First-principles data

compound; space group; functional; result
ordered Sc₀.₆In₀.₄N; C2/m, #12; PBEsol; mean nearest-neighbour (NN) distance of indium for a coordination number of 6 2.314 Å
Y2Sc4InGaN8; Pm; PBEsol; "mean nearest-neighbour (NN) distance of indium for a coordination number of 6 2.295 Å; mean nearest-neighbour (NN) distance of gallium for a coordination number of 6 2.225 Å"
ordered InAl₀.₅Ga₀.₅O₃; Cm, #8; PBEsol; mean nearest-neighbour (NN) distance of indium for a coordination number of 6 2.176 Å
Hf2InN3; Immm; PBEsol; mean nearest-neighbour (NN) distance of indium for a coordination number of 6 2.299 Å
Sc2Zn2InGaO8; Cm; PBEsol; "mean nearest-neighbour (NN) distance of indium for a coordination number of 6 2.229 Å; mean nearest-neighbour (NN) distance of gallium for a coordination number of 6 2.095 Å"